Simulation summary

DFT-r2SCAN gives a hexagonal Y₃PdAl₃Si₂(112̄0) slab (P6̄2m, hexagonal) a surface energy γ of 1.32 J m-2.